First-principles data

PBEsol ΔSCF on r2SCAN+rVV10 geometries run on α-cristobalite SiO2(101) with 4.9 single silanols per nm², O atom (in C4FeO4; bonded to C; O-C 1.14 Å; one of 2 alike) of the adsorbed product of the step Fe(CO)5 → Fe(CO)4* + CO, coverage 0.61 per nm² (remark: its lab check passed, but had no case like this; the product may have lower forms; less sure, as electrons probably drifted into a level that the hole pulls down) finished: BE(O 1s) relative to E_vac of the surface prior to adsorption (single-line experimental calibration) = 539.14 eV, XPS chemical shift of O 1s from the substrate component = 1.20 eV
optB88-vdW//rev-vdW-DF2 run on the reaction SiHCl3* → SiHCl2* + Cl* on Si-terminated C54-TiSi2(111) precovered with 5.9 I per nm², 1.36 nm² cell (remark: the same calculation in rev-vdW-DF2 missed its lab check on clean surfaces' barriers; the layer has a lower arrangement that the search missed; the surface itself rearranges; only an estimate, as no saddle converged) finished: activation energy from the adsorbed reactant = 1.88 eV, ETS − E(gas-phase reactant) = 1.37 eV
DFT (r2SCAN) run on an extra W atom in fluorosilicate glass (SiOF) with 7% F, charge +2, mean over cells' lowest sites (remark: the glass is a bond-switching model) finished: Bader effective charge of W, positive for electron loss = 1.49 e, total magnetic moment = 4 μ_B
ωB97M-V//ωB97X-D3(BJ) run on gaseous Hf(allyl)(NMe2)3, name: (allyl)tris(dimethylamido)hafnium finished: C 2p character of the excess-electron orbital in the relaxed anion = 52 %, Hf 5d character of the excess-electron orbital in the relaxed anion = 27 %, H 1s character of the excess-electron orbital in the relaxed anion = 7 %, excess-electron orbital weight outside the occupied free-atom shells (relaxed anion) = 6 %, √⟨r²⟩ of the excess-electron orbital at the anion's equilibrium structure = 2.0 Å
optB88-vdW//rev-vdW-DF2 run on step Al(CH3)3I* → Al(CH3)2I* + CH3* on the θ phase of CuAl2, (101) facet, Al/Cu-terminated (remark: the same calculation in rev-vdW-DF2 missed its lab check) finished: activation energy from the adsorbed reactant = 0.65 eV
DFT (r2SCAN) run on polar orthorhombic (Pca21) Hf0.5Zr0.5O2 with Er on 6.25% of the cation sites and compensating vacancies on 1.56% of the O sites, (001) film at +2% biaxial strain, one quasi-random Hf15Zr15Er2O63 cell, uniform polarization reversal with oxygen crossing the cation planes, through Pbcm (remark: the same calculation in r2SCAN+rVV10 missed its lab check; real films switch at far lower fields) finished: ideal coercive field from the steepest point of the switching energy profile, forward = 17.5 MV/cm, intrinsic coercive field from max. dE/dP along the path, backward switching = 16.8 MV/cm
RPBE on r2SCAN geometries run on RuTi in Pm-3m, Cr_{Ti} center (remark: not checked against measurements) finished: Cr impurity formation energy, referenced to bulk Cr and bulk Ti = 1.92 eV
r2SCAN+rVV10 run on cluster of 2 Nb atoms on Mo(110), minimum-energy configuration found, non-reacted with the surface (remark: this method missed its lab check) finished: island binding energy per atom with respect to well-separated adatoms (> 0 if bound) = 0.26 eV, energy to remove one atom from the cluster as an isolated adatom = 0.53 eV, formation energy per atom with respect to bulk metal = 0.49 eV, per-atom atomization energy of the supported cluster, to free atoms and the bare surface = 6.27 eV
RPBE//rev-vdW-DF2 run on reaction Al(CH3)2(Cp)* → Al(CH3)2* + (Cp)* on Al-terminated NiAl(100) (remark: this method puts whole depositions too far uphill; an adsorbate's ring lies on the surface, and has nearly left its metal) finished: ΔEr (each adsorbed species calculated separately) = -0.81 eV
hybrid DFT (HSE06) run on Zn_i near the a-Al2O3/a-InGaZn4O7 interface, 4.0 Å into the amorphous Al2O3 from interface 1, bonded to 5 O at charge +2 (remark: one site in one model) finished: net magnetic moment (spin only) in charge state +2 = 0.00 μ_B, d(Zn–O), shortest bond of the Zn atom, q = +2 = 1.983 Å, Q(Zn) from IAO analysis, charge state +2 = 1.58 e
LAK with a full core hole on r2SCAN geometries run on amorphous In-Zn-O with In:Zn = 1:2, O atom (neighbours Zn at 1.95 Å (which has 4 O), Zn at 2.00 Å (4 O), In at 2.10 Å (5 O), Zn at 2.45 Å (3 O); 3.34 Å from the defect) at an O vacancy (charge 0; the missing O was bonded to 1 In and 2 Zn; nearest metals Zn at 1.6 Å, Zn at 1.6 Å, In at 1.9 Å, Zn at 3.3 Å and Zn at 3.4 Å), smeared by 1 eV, energy axis anchored to the peak position measured for ZnO (remark: such values missed their lab check; a learned potential made the glass) finished: O K-edge absorption onset at a cross section of 0.25 Mb = 531.53 eV, center of gravity of the O K-edge absorption from 528 to 548 eV = 538.11 eV, energy position of peak 1 of 2 in the O K-edge X-ray absorption near-edge structure = 534.5 eV, O K-edge XAS peak position (peak 2 of 2) = 536.1 eV
HSE06 + one-dimensional multiphonon theory run on zinc-blende GaAs in F-43m, Si on As's site next to a vacancy of As, net spin 1 μB at charge -1 and 0 μB at charge -2, in a metastable form at charge -1 (remark: one charge is never the lowest (negative U); the pair isn't bound at some charges; one vibration describes it poorly; such values missed their lab check badly, and real capture can be far faster) finished: electron capture cross section by direct multiphonon emission at 300 K for the defect in charge state -1 = 2.5e-15 cm², electron capture cross section by direct multiphonon emission at 150 K for the defect in charge state -1 = 1.3e-15 cm², electron capture cross section by direct multiphonon emission at 450 K for the defect in charge state -1 = 2.8e-15 cm², direct multiphonon rate coefficient for electron capture at T = 300 K into the defect with initial charge q = -1 = 1.2e-07 cm³/s, Ea of the electron capture cross section around 300 K, defect initially in charge state -1 = 0.01 eV
PBE0-D3(BJ)/SMD//B3LYP-D4 run on Si-O bond-breaking step in wet etching of Al silicate by aqueous HF (cluster model SiF3-OAl(OH)2(H2O)), microsolvated by 3 extra waters, 1 mol/L etchant, associative route (remark: this method missed its lab check; includes the metal's uptake of water; the metal may hold too few waters; forms with a further bridge, which can be much lower, were left out) finished: free energy of the pre-reaction complex with respect to the isolated reactants at 25 °C = -24.4 kJ/mol, G_rel of the 1st TS (forming Si–F bond, 25 °C, zero at separated reactants) = 12.0 kJ/mol, Gibbs free energy of the first intermediate (adduct) relative to the separated reactants at 25 °C = -11.1 kJ/mol, Gibbs free energy of the second transition state (H transfer) relative to the separated reactants at 25 °C = -8.9 kJ/mol, G(INT2, adduct) − G(separated reactants) at 25 °C = -11.6 kJ/mol, Gibbs free energy of TS3 (Si-O bond formation) relative to the separated reactants at 25 °C = 21.1 kJ/mol
RPBE on rescaled r2SCAN geometries run on AlOs in Pm-3m, freestanding 0.78-nm-thick (111)-oriented thin film, thickness 9 atomic layers, two Al-terminated surfaces, T = 300 K, I ∥ [1-21] (remark: not checked against measurements) finished: ballistic conductance per unit width for a Fermi level shift of -0.2 eV = 8.44 G₀/nm, ballistic conductance per unit width for a Fermi level shift of -0.1 eV = 6.87 G₀/nm, ballistic conductance per unit width for a Fermi level shift of +0.1 eV = 7.75 G₀/nm, ballistic conductance per unit width for a Fermi level shift of +0.2 eV = 7.26 G₀/nm
HSE06 on r2SCAN+rVV10 geometries run on HfO2 in the tetragonal P42/nmc structure with La replacing 6.25% of the cations, charge-balanced by vacancies on 1.56% of the O sites, epitaxial constraint: polar phase (111), biaxial strain -3%, orientation of lowest energy for this phase, 1 SQS, Hf30La2O63 (remark: the same calculation in r2SCAN+rVV10 missed its lab check; the tetragonal cell is distorted, and is tetragonal only on average) finished: ΔE relative to the polar Pca2_1 film = -21.1 meV per formula unit
r2SCAN with HSE06 band edges run on wurtzite InN in P63mc, Ir on In's site (remark: an unsure finite-size correction; spin-orbit coupling matters here, and is left out; less sure for a partly filled d or f shell; a charge may not be stable; this method missed its lab check) finished: (+3/+2) triple donor level above the valence band = 0.08 eV, (+3/+2) triple donor level below the conduction band = 0.60 eV